Simulation summary

- PbHg4S5 (#139): PET-OMat-S (machine-learned potential) formation energy -0.06 eV/atom
- Tl2CdPbS4 (#132): SevenNet-0 (machine-learned potential) formation energy -0.27 eV/atom
- PtPd2NiGe4 (#6): WC (remark: doubtful: it includes the strain energy of another functional's geometry) formation energy -0.47 eV/atom
- CdGeZn2O4 (P2/m): MACE-MPA-0 (machine-learned potential) formation energy -1.16 eV/atom
- Pb7S5SeTe (#160): MACE-MPA-0 (machine-learned potential) formation energy -0.52 eV/atom
- Cs2HAuBr6 (#139): PET-OMat-S (machine-learned potential) formation energy -1.04 eV/atom
- Al7N2P2As3 (Cm): HSE06 formation energy -0.67 eV/atom
- PbHg4Se5 (#119): HSE06 formation energy -0.31 eV/atom
- Al2STe2 (Imm2): mBEEF formation energy -0.78 eV/atom
- CrV2WN4 (#187): SOGGA formation energy -0.99 eV/atom
- Ag2Ge3 (#194): r2SCAN (remark: doubtful: it relaxed to a cell whose proportions differ from the given one's by over 8%) formation energy 0.35 eV/atom
- Ge3Pb6C (#160): LAK (remark: doubtful: it includes the strain energy of another functional's geometry) formation energy 0.55 eV/atom
- KSbI4 (#12): r2SCAN (remark: doubtful: it includes the strain energy of another functional's geometry) formation energy -0.96 eV/atom
- Ta4SiC5 (#160): PET-OMat-S (machine-learned potential) (remark: doubtful: it includes the strain energy of another functional's geometry) formation energy 0.40 eV/atom
- Ba4CuPdSi6 (#42): HSE06 formation energy -0.55 eV/atom
- Cs2MnF4 (cesium tetrafluoromanganate(II)) (#139): PBEsol (remark: not the ground state) formation energy -2.57 eV/atom
- Pd7In (#139): WC (remark: doubtful: it includes the strain energy of another functional's geometry) formation energy -0.21 eV/atom
- La2FeIr4Pb3 (#115): r2SCAN formation energy -0.23 eV/atom
- ScCu2O4 (#88): PBEsol formation energy -1.68 eV/atom
- Sn3Ge12Pb (P3m1): optPBE-vdW formation energy 0.10 eV/atom
- Ga5PAs4 (#44): MACE-MPA-0 (machine-learned potential) formation energy -0.37 eV/atom
- AgCu4Sn (#216): SevenNet-l3i5 (machine-learned potential) formation energy 0.00 eV/atom
- CoNi (#221): MS1 formation energy 0.00 eV/atom
- NbAu3 (#59): SevenNet-0 (machine-learned potential) formation energy -0.11 eV/atom